Calculations on the Hf(NH)I* + H* → Hf(NH)* + HI* step on the (100) surface of HfN with mixed Hf/N termination with harmonic transition-state theory on r2SCAN+rVV10//rev-vdW-DF2 (remark: the same calculation in rev-vdW-DF2 missed its lab check on barriers; freeing the products takes more than this barrier; probably too high; only an estimate, as no saddle converged; a reactant or product has no intact minimum) yield a log10 of the forward rate constant in s⁻¹ (200 °C, per site at unit coverages) of -24.1, a log10 of the forward rate constant in s⁻¹ (300 °C, per site at unit coverages) of -17.3 and a log10 of the forward rate constant in s⁻¹ (400 °C, per site at unit coverages) of -12.5.
Calculations on the band of the Hf-O stretch of O bonded to B and Hf (one mode per cell) at the reacting site after the step B-O-H* + HfCl4 → B-O-HfCl3* + HCl (earlier: BCl3 binds at O-H and loses Cl as HCl, then H2O replaces the grafted group's Cl with OH, releasing HCl (twice)) on Q³ α-cristobalite SiO2(101) surface (4.9 SiOH nm⁻²) (1.6 nm² cell) with rev-vdW-DF2 (remark: not checked against measurements; the product may have lower forms; less sure, as it couples to atoms that were held) yield an infrared intensity (per cell, field normal to the surface) of 79 km/mol.
Calculations on an O atom (bonded to 2 In and 1 Ga; 3.01 Å from the defect) at an O vacancy (charge +2; the missing O was bonded to 4 In; nearest metals In at 2.3 Å, In at 2.5 Å, In at 2.5 Å, In at 3.1 Å and In at 3.6 Å) in amorphous mixed oxide of indium, gallium and zinc in the atomic proportions 10:1:1 with HSE06 on r2SCAN geometries (remark: such values missed their lab check; a learned potential made the glass) yield a quadrupole coupling C_Q of ¹⁷O of 4.47 MHz.
With HSE06, we obtain for S on Ge's site in diamond-cubic Ge (space group Fd-3m) (in its lowest form at each charge) a relaxation volume (charge +2, Fermi level at the valence band top) of 4.0 Å³, a relaxation volume (charge +2, Fermi level at the conduction band bottom) of 20.2 Å³, a slope of the formation energy with tensile biaxial strain in the (001) plane (charge +2, Fermi level at the valence band top) of -24 meV/% and a slope of the formation energy with tensile strain under uniaxial stress along [110] (charge +2, Fermi level at the valence band top) of -12 meV/%.
Calculations on a free-standing (001) slab, 1.28 nm thick, of rhodium silicide (space group Pnma) (16 atomic layers, both faces Si-terminated and cut 0.93 Å above the next Rh layer, 300 K, current along [010]) with r2SCAN (remark: not checked against measurements) yield a ballistic conductance per width of 8.47 G₀/nm, a ballistic conductance per cross-sectional area of 0.514 ×10¹⁵ S/m², a ratio to the bulk's ballistic conductance per area of 1.36 and a ratio to the bulk's conductivity (at the same constant relaxation time) of 1.24.
With r2SCAN + Landauer transport, we obtain for W at the symmetric Σ9 (221)[1-10] tilt GB in Ir (fcc) (substituting for Ir, 1.13 solute atoms per nm²) (remark: this method missed its lab check on pure metals' clean boundaries; may not be converged) a specific resistance added to the clean boundary's of 0.052 fΩ m², a specific resistance of 0.686 fΩ m², a mean electron reflection probability of 57.3 % and a Landauer conductance per area of 0.8350 ×10¹⁵ S/m².
Calculations on MoCl5 adsorbed on Si(110)-(1×1)-H with monolayer H termination of the top Si atoms (coverage 0.80 per nm², intact) with RPBE-D3//r2SCAN+rVV10 (remark: not checked against measurements; the gap nearly closes, so it's sensitive to the cell and method) yield an adsorption energy (negative if bound) of -0.57 eV.
With HSE06, we obtain for the oxygen vacancy with added NH near the interface of orthorhombic Hf0.5Zr0.5O2(100) on amorphous Al2O3 (0.7 Å into the amorphous Al2O3 from interface 1) (remark: one site in one model; a lower structure may be missing; not checked against measurements) a binding energy (positive if bound) relative to a free NH radical (charge +2 before and after) of 0.90 eV, a binding energy (positive if bound) relative to a free NH radical (Fermi level at the VBM of orthorhombic Hf0.5Zr0.5O2) of 0.90 eV and a binding energy (positive if bound) relative to a free NH radical (Fermi level at mid-gap of orthorhombic Hf0.5Zr0.5O2) of 2.64 eV.
Calculations on the C-S pair (CSi–SC) in 4H-silicon carbide (4H polytype, charge +1, spin 1/2, on the hexagonal site of C and the quasi-cubic site of Si, about Cs symmetry, nucleus: C with 3 C at 1.56 to 1.58 Å, part of the defect and with the most spin) with HSE06 yield an isotropic ¹³C hyperfine coupling a of 106 MHz, an axial ¹³C hyperfine coupling b (A∥ = a + 2b) of 59.9 MHz, a net spin on the atom (in its Voronoi cell) of 0.555 electrons, a net s spin on the atom (in its PAW sphere) of 0.026 electrons and a net p spin on the atom (in its PAW sphere) of 0.326 electrons.
With PBE0-D3(BJ)//ωB97X-D3(BJ), we obtain for the reactant complex (RC) for the ligand-exchange reaction Al(C2H5)3 + SiCl(CH3)3 → Al(C2H5)2Cl + Si(CH2CH3)(CH3)3 in the gas phase (singlet) (remark: not checked against measurements) an enthalpy at 298 K relative to the separated reactants of -41.1 kJ/mol.
With r2SCAN ΔSCF on r2SCAN+rVV10 geometries, we obtain for a Cl atom (in BCl2; bonded to B) of reacted BCl3 (split into BCl2 (on Ga and O) and Cl (on Ga)) on bare β-Ga2O3(010) (coverage 0.73 per nm²) (remark: not checked against measurements; the surface is metastable, as it has a lower form; other products may be lower) a core-level Cl 2p3/2 binding-energy shift (relative to Cl bonded to B in gaseous BCl3) of -1.59 eV, an initial-state part of the Cl 2p3/2 shift (relative to Cl bonded to B in gaseous BCl3) of -0.33 eV and a final-state (screening) part of the Cl 2p3/2 shift (relative to Cl bonded to B in gaseous BCl3) of -1.26 eV.
With LDA, we obtain for perovskite BaTiO3 with 4 Bi for Ba and 4 Sc for Ti in 8 formula units (one quasi-random cell, stress-free, space group Cc, pseudocubic axes a ≤ b ≤ c, single domain at 0 K and fixed strain) (remark: the same calculation in r2SCAN+rVV10 missed its lab check; the cell is polar, so this may be a frozen ferroelectric's response) a mean static permittivity of 42.5, a static permittivity along a of 52.3, a static permittivity along b of 52.3 and a static permittivity along c of 23.1.